Calculated properties

TlFeF$_{6}$ in Fm$\bar{3}$m, no. 225 by r2SCAN → volume 17 Å3/atom
spinel Lu$_{2}$MgSe$_{4}$, gap: HSE06, wavelength: 589, thickness: 500 by an independent-particle absorption spectrum (r²SCAN+rVV10, shifted to HSE06's gap) → calculated absorption onset offset E$_{onset}$ − E$_{g}$ 0.95 eV, spread in the absorption edge across light polarizations 0.00 eV, linear absorption coefficient at a wavelength of 589 nm 0.00 per μm, theoretical maximum solar cell efficiency for a film 500 nm thick 3.3 %, index of refraction at 589 nm 2.56, Δn(589 nm) 0.000
Tc$_{4}$CH in Cmcm, no. 63 by r2SCAN → incompressibility 296 GPa
Rb4Au2O in I4/mmm by HSE06 → calculated smallest direct gap 1.39 eV
α-Li$_{3}$BN$_{2}$ by HSE06 → calculated electronic band gap 4.7 eV
FeRuSb$_{4}$ in P2/m, no. 10 by r2SCAN → volume 21 Å3/atom
Na$_{4}$LiAu$_{3}$O$_{4}$ in Pmn2$_{1}$, no. 31 by r2SCAN → ρ$_{calc}$ 6.36 g/cm3, cohesive energy of the solid 3.41 eV atom⁻¹
FeCrO$_{3}$ in Pnma, no. 62 by r2SCAN → volume 11 Å3/atom
Li5Ni2F12 in P312 by r²SCAN+U → ρ$_{calc}$ 3.53 g/cm3
MnBe3 in P4/mmm by r2SCAN → volume 9 Å3/atom
rock-salt CaSe by vdW-DF-cx → ρ$_{calc}$ 3.88 g/cm3; vs measured: density = 3.82 g/cm³
CoSbS in P3m1, no. 156 by r2SCAN → E$_{form}$ -0.1 eV atom⁻¹